| crystal | functional | total magnetic moment per atom [μ_B/atom] |
|---|---|---|
| rhombohedral InSe | vdW-DF3-opt2 | 0.00 |